Calculated properties

| formula | symmetry | theory | volume [Å³/atom] |
|---|---|---|---|
| Sc₆GaB₂Al₃N₁₂ | #157 | GGA-PBEsol | 11.5 |